Simulation summary

At the PET-MAD-S 1.6 (machine-learned potential) level, ordered LaMg0.75Zn0.25 (space group Im-3m) shows a ΔE_f of -0.2 eV atom⁻¹.

At the r²SCAN level, a neutral Al vacancy in B2 RuAl (space group Pm-3m) (32-atom cell, Ru-rich) shows a defect formation enthalpy ΔH_f of 3.3 eV.

At the DFT-LDA level, Sb2S3 (space group C2/m) shows a theoretical lowest direct band-gap energy E_dir of 0.736 eV. When Sb2S3 (Pnma) is measured, the smallest direct gap is 1.72 eV (single crystal, optical absorption).

At the GFN1-xTB (tight binding) level, TiSe (space group Pnma) (remark: doubtful: it relaxed to a cell whose proportions differ from the given one's by over 8%) shows a density of electronic states g(E) within roughly 0.4 eV on either side of the Fermi level of 3.210 states/eV per atom.

According to vdW-DF-cx, the (110) surface of SnPbS2 (space group P4/mmm) (8.8 Å film) has an ionization potential (IP) of 3.9 eV.

At the PBE+D3 level, the (100) surface of Cd2ZnSSe2 (space group I-4m2) (10.5 Å film) (remark: doubtful: it includes the strain energy of another functional's geometry) shows a surface formation energy of 0.5 J/m².

According to GGA-PBEsol, Ga2InScO6 (space group R3) has a bulk modulus of 181 GPa.

According to HSE06@PBE, the chalcopyrite SnCdP2 (110) surface (space group I-42d) (8.3 Å film) has a CBM depth below vacuum of 4.1 eV. Measurements on SnCdP2 (chalcopyrite, I-42d) find an electron affinity of 4.41 eV.

According to EAM (force field), the (11-20) surface of hcp Al (space group P63/mmc) (15.8 Å film) has a surface formation energy of 1.0 J/m². When Al (Fm-3m) is measured, the mean surface energy is 1.14 J/m² (in ultra high vacuum or helium).

According to GGA-PBEsol, ordered Sc0.8Al0.2N (space group C2/m) has a closest atom–atom distance of 2.131 Å.

According to GGA-PBEsol, the CrB-type CaSi (001) surface (3.9 Å film) has a density of electronic states g(E) within roughly 0.2 eV on either side of the Fermi level of 1.213 states/eV per atom.

According to HSE, MoW3Se6Te2 (space group P-6m2) has a theoretical max. energy gap near E_F of 0.610 eV and a theoretical energy gap between occupied and unoccupied states of 0.610 eV.

According to PBE+D3(BJ), an ultrathin sheet of GaScS3 (space group P3m1) (3 layers) has an energy of cleavage of 0.6 J/m².

According to PBE+D3(BJ), Li3PSeS3 (space group Cm) has a ΔE_f of -1.0 eV atom⁻¹.

According to PET-OMat-S (machine-learned potential), the NbTiO4 (100) surface (space group I-4m2) (5.9 Å film) has a surface formation energy of 0.6 J/m².

According to PET-OMAD-S (machine-learned potential), the AlBP2 (11-20) surface (space group P3m1) (7.0 Å film) has a surface formation energy of 0.8 J/m².

At the r²SCAN level, ordered Hf0.625Zr0.375Si (space group C2) (remark: doubtful: it includes the strain energy of another functional's geometry) shows a ΔE_f of -0.9 eV atom⁻¹.

According to PBE+D3(BJ), NbW3S5Te3 (space group Cm) has a ΔE_f of -0.7 eV atom⁻¹.

According to GGA-PBE, the LaNaOSe (11-20) surface (space group R3m) (8.0 Å film) has a surface formation energy of 0.4 J/m².

According to GGA-PBEsol, the RbO3Br (11-20) surface (space group R3m) (6.1 Å film) has an ionization potential (IP) of 6.6 eV.

According to revPBE+D3(BJ), a sheet of Bi2Te3-type In2Te3 (space group R-3m) (3 layers) has a density of electronic states g(E) within roughly 0.2 eV on either side of the Fermi level of 0.304 states/eV per atom.

At the revPBE level, a (100) thin film of HfO2 (about 7 Å thick) shows an ionization potential (IP) of 5.7 eV.

According to r²SCAN, a neutral N monovacancy (V_N) (next to 3 Hf and 2 Mo) in MoHfN2 (space group P-6m2) (32-atom cell) has a density of electronic states g(E) within roughly 0.4 eV on either side of the Fermi level of 0.428 states/eV per atom.

At the GGA-PBE level, a neutral N monovacancy (V_N) (next to 4 In and 2 Sc) in ordered Sc0.5In0.5N (space group Pmmn) (32-atom cell, from the pure elements) shows a defect formation enthalpy ΔH_f of 2.0 eV.

At the GGA-PBEsol level, the (11-20) surface of Ga4AlSb5 (space group R3m) (4.3 Å film) shows an average nearest-neighbor distance ⟨d_NN⟩ of 2.607 Å, a film thickness (nucleus to nucleus) of 2.796 Å and a closest atom–atom distance of 2.600 Å.

According to HSE, zincblende AlN has a theoretical max. energy gap near E_F of 4.547 eV and a theoretical energy gap between occupied and unoccupied states of 4.547 eV. Experimentally, it has a band gap of 5.34 eV (zinc blende, indirect).

At the HSE06@PBE level, the ordered Al0.5Ga0.5N (11-20) surface (space group P3m1) (4.8 Å film) shows a CBM depth below vacuum of 3.6 eV.

According to DFT-LDA, a neutral Ta monovacancy (V_Ta) in NbTa2C3 (space group Immm) (30-atom cell, from the pure elements) (remark: doubtful: it includes the strain energy of another functional's geometry) has a defect formation enthalpy ΔH_f of 4.9 eV.

According to r²SCAN, the (010) surface of HfVSi4 (space group Amm2) (8.9 Å film) has a surface formation energy of 1.8 J/m².

At the PBE+D3(BJ) level, an ultrathin sheet of PtSnS2Se2 (space group P2/m) (1 layer) shows a CBM depth below vacuum of 4.7 eV.

At the r²SCAN level, the full-Heusler Pd2LiGe (110) surface (8.5 Å film) shows a surface formation energy of 0.9 J/m².

At the GGA-PBEsol level, a neutral Al monovacancy (V_Al) (next to 8 Al and 4 Ta) in Al5Ta3 (space group P4/mmm) (32-atom cell) shows a density of electronic states g(E) within roughly 0.4 eV on either side of the Fermi level of 0.406 states/eV per atom.